Computed values

GGA-PBEsol predicts that C3 N6 Sc1 Y1 [#8] has a static dielectric constant κ of 13.5.